Calculated properties

rev-vdW-DF2//r2SCAN+rVV10 run on chlorinated monoclinic HfO2(-111), with 2.3 terminal Cl and 6.9 bridging Cl per nm², reaction Cl* + Hf(MeCp)2Me(OMe) → Me* + Hf(MeCp)2Cl(OMe) (Hf(MeCp)2Me(OMe) = methoxo(methyl)bis(methylcyclopentadienyl)hafnium), 1.31 nm² cell (remark: r2SCAN+rVV10 missed its lab check on barriers; includes the strain of a crowded layer) finished: activation barrier (from the adsorbed state) = 1.72 eV, transition-state energy (relative to the separated reactants) = 1.05 eV
r2SCAN+rVV10 run on clean Cu(111), reaction Ir(MeCp)(chd) → Ir(MeCp)* + chd* (Ir(MeCp)(chd) = (1,3-cyclohexadiene)(methylcyclopentadienyl)iridium), slab cell with a surface area of 0.88 nm² (remark: this method missed its lab check on barriers) finished: activation barrier (from the adsorbed state) = 0.99 eV, transition-state energy (relative to the separated reactants) = 0.08 eV
rev-vdW-DF2//r2SCAN+rVV10 run on clean Pt(111), reaction Ru(chd)(CO)3 → Ru(chd)(CO)2* + CO* (Ru(chd)(CO)3 = tricarbonyl(1,3-cyclohexadiene)ruthenium), slab cell with a surface area of 1.07 nm² (remark: r2SCAN+rVV10 missed its lab check on barriers; a higher saddle may lie on the way; an unconfirmed saddle; its electronic state is in doubt; the adsorbed molecule has a nearly broken bond) finished: activation barrier (from the adsorbed state) = 0.12 eV
rev-vdW-DF2//r2SCAN+rVV10 run on hydrogen-passivated Si₀.₅Ge₀.₅(100)-(2×1) surface with a single H on every dimer atom, reaction Ge-H* + MoOCl4 → Ge-Cl* + MoHOCl3, slab cell with a surface area of 1.22 nm² (remark: r2SCAN+rVV10 missed its lab check on barriers; an electron probably moves on adsorption; one random arrangement of the alloy) finished: activation barrier (from the adsorbed state) = 0.78 eV
RPBE//r2SCAN+rVV10 run on disordered RuO2 layer on Ru(0001), with 3.8 OH per nm² (a model of ruthenium's native oxide), carrying the product of WF6 → WF5* + F* (with further changes of bonds), reaction WF5* + H2 → WHF4* + HF, 1.57 nm² cell (remark: not checked against measurements; its electronic state is in doubt; one patch of a glass that a learned potential made; the precursor's own reaction is doubtful) finished: activation barrier (from the adsorbed state) = 1.61 eV, transition-state energy (relative to the separated reactants) = 1.71 eV, reaction energy (from the separated reactants to the adsorbed products) = 1.42 eV, reaction energy (from the separated reactants to the separated products) = 1.38 eV, desorption energy of the gaseous product = -0.04 eV
rev-vdW-DF2//r2SCAN+rVV10 run on NH₂/H-terminated Si(100)-(2×1) (one of each per dimer, all NH₂ on the same side of the dimer row), reaction N-H* + Ru(dmbd)(CO)3 → N-Ru(CO)3(dmbd·H)* (Ru(dmbd)(CO)3 = tricarbonyl(2,3-dimethylbutadiene)ruthenium), slab cell with a surface area of 1.18 nm² (remark: r2SCAN+rVV10 missed its lab check on barriers; a lower path may exist) finished: activation barrier (from the adsorbed state) = 1.67 eV, transition-state energy (relative to the separated reactants) = 1.11 eV
ωB97M-V//r2SCAN+rVV10 run on hydroxylated monoclinic ZrO2(-111), with 4.5 bridging OH per nm², reaction O-H* + Ru(C6H6)(chd) → O-Ru(C6H6)(chd·H)* (Ru(C6H6)(chd) = (benzene)(1,3-cyclohexadiene)ruthenium), 1.33 nm² cell (remark: r2SCAN+rVV10 missed its lab check on barriers; a lower path may exist; the saddle may be that of another motion) finished: activation barrier (from the adsorbed state) = 1.22 eV, transition-state energy (relative to the separated reactants) = 0.11 eV
r2SCAN+rVV10 run on bare Rh(111), reaction Ru(EtCp)2 → C14H17Ru* + H* (by C-H scission; Ru(EtCp)2 = bis(ethylcyclopentadienyl)ruthenium) at a full inhibitor layer of aniline (bound by aniline → C6H6N* + ½ H2; 3.0 per nm²), 0.99 nm² cell (remark: not checked against measurements; crowded by its periodic images; r2SCAN+rVV10's magnetism here may be an artefact) finished: activation barrier (from the adsorbed state) = 1.91 eV
ωB97M-V//r2SCAN+rVV10 run on α-cristobalite SiO2(101) with 4.9 single silanols per nm², reaction O-H* + Hf(MeCp)2Me(OMe) → O-Hf(MeCp)2Me* + MeOH (Hf(MeCp)2Me(OMe) = methoxo(methyl)bis(methylcyclopentadienyl)hafnium), 1.63 nm² cell (remark: r2SCAN+rVV10 missed its lab check on barriers) finished: activation barrier (from the adsorbed state) = 0.38 eV, transition-state energy (relative to the separated reactants) = -0.81 eV
r2SCAN+rVV10 run on distorted cubic TaN(100), bare, reaction pyridine → C5H4N* + H* (by C-H scission, on the surface's metal atoms), slab cell with a surface area of 1.54 nm² (remark: this method missed its lab check on barriers; a structure isn't fully relaxed; the ideal slab's distortion is peculiar to this cell) finished: activation barrier (from the adsorbed state) = 1.36 eV, transition-state energy (relative to the separated reactants) = -1.19 eV
RPBE//r2SCAN+rVV10 run on bare WC(0001), W termination, reaction HfCp(NMe2)3 → Hf(NMe2)3* + C5H5* (HfCp(NMe2)3 = (cyclopentadienyl)tris(dimethylamido)hafnium), slab cell with a surface area of 0.88 nm² (remark: r2SCAN+rVV10 missed its lab check on barriers; a higher saddle may lie on the way; crowded by its periodic images) finished: activation barrier (from the adsorbed state) = 1.65 eV, transition-state energy (relative to the separated reactants) = 2.04 eV
optB88-vdW//r2SCAN+rVV10 run on bare C54-TiSi2(001), reaction Ru(PhEt)(Et-chd) → C16H21Ru* + H* (by C-H scission, with further changes of bonds; Ru(PhEt)(Et-chd) = (1-ethyl-1,4-cyclohexadiene)(ethylbenzene)ruthenium), 1.57 nm² cell (remark: r2SCAN+rVV10 missed its lab check on barriers; a lower path may exist; crowded by its periodic images; other bonds change too; the adsorbed molecule has a nearly broken bond; the slab has a lower form) finished: activation barrier (from the adsorbed state) = 0.80 eV
optB88-vdW//r2SCAN+rVV10 run on clean W(110), reaction MoCl5 → MoCl4* + Cl* at a full inhibitor layer of (3-aminopropyl)triethoxysilane (bound by APTES → SiC7H18NO2* + C2H5O*; 1.3 per nm²), less one molecule per cell,, slab cell with a surface area of 1.48 nm² (remark: not checked against measurements; its electronic state is in doubt) finished: activation barrier (from the adsorbed state) = 0.09 eV
r2SCAN+rVV10 run on clean Mo(110), reaction CHO2* + H2 → HCOOH + H* at a full inhibitor layer of HCOOH (bound by HCOOH → CHO2* + ½ H2; 7.2 per nm²), slab cell with a surface area of 1.54 nm² (remark: this method missed its lab check on layers' densities and losses; a lower path may exist; the saddle may be that of another motion) finished: activation barrier (from the adsorbed state) = 1.47 eV, transition-state energy (relative to the separated reactants) = 1.36 eV
rev-vdW-DF2//r2SCAN+rVV10 run on bare TiN(100), reaction Hf(OtBu)4 → Hf(OtBu)3* + OtBu* (Hf(OtBu)4 = tetrakis(tert-butoxo)hafnium), 1.78 nm² cell (remark: r2SCAN+rVV10 missed its lab check on barriers; crowded by its periodic images) finished: activation barrier (from the adsorbed state) = 1.73 eV, transition-state energy (relative to the separated reactants) = -1.19 eV
optB88-vdW//r2SCAN+rVV10 run on wurtzite CoO(0001) with 5.7 bridging OH per nm² (a model of native cobalt oxide), reaction C4H9S* → C4H8 + SH* at a full inhibitor layer of butanethiol (bound by BuSH + OH* → C4H9S* + H2O; 5.7 per nm²), slab cell with a surface area of 1.40 nm² (remark: r2SCAN+rVV10 missed its lab check on layers' densities and losses; a lower path may exist; a structure isn't fully relaxed; this method nearly closes the oxide's gap) finished: activation barrier = 1.92 eV